## orthorhombic ordered Cs0.5Rb0.5TlBr0.5Cl2.5 (space group Imm2)
PBEsol+D3(BJ) results
E_form: -1.53 eV/atom

## triclinic As3 O14 P1 Si2 (space group P1)
r2SCAN results
remark: doubtful: it includes the strain energy of another functional's geometry
E_form: -1.77 eV/atom

## orthorhombic Br3 Cl3 Cs2 Sn1 (space group Fmm2)
PET-OMat-S (machine-learned potential) results
E_form: -1.56 eV/atom

## monoclinic B3 Fe1 Ni2 (space group C2/m)
PBE results
E_form: -0.29 eV/atom

## monoclinic Cd2 Hg1 S2 Se1 (space group Cm)
PBE results
remark: doubtful: it includes the strain energy of another functional's geometry
E_form: -0.52 eV/atom

## monoclinic ordered GaTe0.75S0.25 (space group Cm)
r²SCAN+D3(BJ)-ATM results
E_form: -0.49 eV/atom

## hexagonal ordered Zr0.25Ti0.75B2 (space group P6/mmm)
PET-OMat-S (machine-learned potential) results
E_form: -1.00 eV/atom

## monoclinic ordered MoS1.5Se0.5 (space group C2/m), 2D slab, 1 monolayer
rev-vdW-DF2 results
remark: doubtful: it includes the strain energy of another functional's geometry
E_form: -0.88 eV/atom

## GeSi5 (space group Imm2)
PBE results
E_form: 0.01 eV/atom

## monoclinic ordered Al0.5Ga1.5O3 (space group Cm)
PBE results
E_form: -2.13 eV/atom

## In3AsP2 (space group P4mm)
r2SCAN results
remark: doubtful: it includes the strain energy of another functional's geometry
E_form: -0.09 eV/atom

## orthorhombic Co1 Ni1 Si2 (space group Pmn21)
LDA results
E_form: -0.65 eV/atom

## trigonal Ga1 In2 S3 Se1 (space group P3m1)
r²SCAN+rVV10 results
remark: doubtful: it includes the strain energy of another functional's geometry
E_form: -0.65 eV/atom

## epsilon-iron monosilicide
r2SCAN results
E_form: -0.27 eV/atom
experimental value: formation enthalpy = -18.38 kcal/mol, or -0.3985 eV/atom (298 K)

## monoclinic aluminum niobate (space group C2/m)
RPBE results
remark: doubtful: it includes the strain energy of another functional's geometry
E_form: -2.58 eV/atom

## cubic Br3 F1 Na4 (space group Pm-3m)
r2SCAN results
E_form: -2.03 eV/atom

## Zr3Si (space group P42/n)
PET-MAD-S 1.6 (machine-learned potential) results
E_form: -0.61 eV/atom
experimental value: formation enthalpy = -52 kcal/mol (single crystal, 298.15 K)

## monoclinic Al3 Ga2 In1 N1 P5 (space group Cm)
PET-MAD-S 1.6 (machine-learned potential) results
E_form: -0.55 eV/atom

## Sb2SeTe2 (space group R3m)
PET-MAD-S 1.6 (machine-learned potential) results
remark: doubtful: it includes the strain energy of another functional's geometry
E_form: -0.15 eV/atom

## trigonal Al2 Ge2 La1 (space group P-3m1)
MS2 results
remark: doubtful: it includes the strain energy of another functional's geometry
E_form: -0.51 eV/atom

## hexagonal Ge2 Mn3 Pd3 Si1 (space group P-62m)
PBE results
remark: doubtful: it includes the strain energy of another functional's geometry
E_form: -0.29 eV/atom

## NbCu (space group P63/mmc)
PET-OMat-S (machine-learned potential) results
E_form: 0.58 eV/atom

## SnGe2Si5 (space group Cm)
LDA results
remark: doubtful: it includes the strain energy of another functional's geometry
E_form: 0.07 eV/atom

## monoclinic Al2 Ga1 O6 Sc1 (space group Cm)
PBEsol results
remark: doubtful: it includes the strain energy of another functional's geometry
E_form: -2.82 eV/atom

## hexagonal Be1 Cs1 F4 Na1 (space group P63)
PBEsol results
E_form: -3.03 eV/atom

## monoclinic Ge5 Mo1 Si1 W2 (space group C2)
LDA results
E_form: -0.08 eV/atom

## monoclinic Ga5 In1 Te6 (space group Cm), 2D slab, 1 monolayer
optB88-vdW results
remark: doubtful: it includes the strain energy of another functional's geometry
E_form: -0.25 eV/atom

## tetragonal Au4 K1 Sn2 (space group I4/mcm)
PET-OMAD-S (machine-learned potential) results
E_form: -0.23 eV/atom

## rhombohedral gallium germanium telluride (space group R-3m), 2D slab, 1 monolayer
SevenNet-l3i5+D3(BJ) (machine-learned potential) results
E_form: -0.17 eV/atom

## tetragonal Ag3 Br2 I1 (space group I4/mmm)
PBE+D3 results
remark: doubtful: it includes the strain energy of another functional's geometry
E_form: -0.47 eV/atom

## PbO (space group Pmn21)
PBE results
remark: doubtful: it includes the strain energy of another functional's geometry
E_form: -1.06 eV/atom
experimental value: PbO (red, P4/nmm): formation enthalpy = -219.39 kJ/mol (298 K)

## PdZnAl4 (space group R-3m)
optB86b-vdW results
remark: doubtful: it includes the strain energy of another functional's geometry
E_form: -0.32 eV/atom